Calculated properties

a two-dimensional SiSe monolayer with the SnS-type lattice (relaxed from a polar start) was studied in r²SCAN (remark: not checked against measurements; the polarization's branch is taken from another method; another form is lower than the polar one), where its 2D polarization (in-plane) equals 602 pC/m and its effective charge per metal atom averaged over the polar displacement equals 4.1 e.